We ran r2SCAN+rVV10 on Ti/Ru(0001) (single adatom) (remark: this method missed its lab check on metal adatoms) and found that its adatom adsorption energy, E_ads = E(slab+atom) − E(slab) − E(atom) is -5.879 eV. When Rh/W(110) (single adatom) is calculated with r2SCAN+rVV10 (remark: this method missed its lab check on metal adatoms), the adatom adsorption energy, E_ads = E(slab+atom) − E(slab) − E(atom) is -6.410 eV.